DFT results

harmonic phonons in HSE06 (as a correction to r2SCAN's, with PBEsol's Born charges) predicts that perovskite GdGaO3 has a root-mean-square displacement of Ga along one axis at 298 K by HSE06 of 0.06 Å and a mean frequency of Ga's vibrations by HSE06 of 239 cm⁻¹.